| formula | space group | case | theory | density of states within about 0.4 eV of the Fermi energy [states/eV per atom] |
|---|---|---|---|---|
| Mg2Cu3Ge | P63/mmc | Li substituting for Mg, 1 in 12 | DFT (LDA) | 0.207 |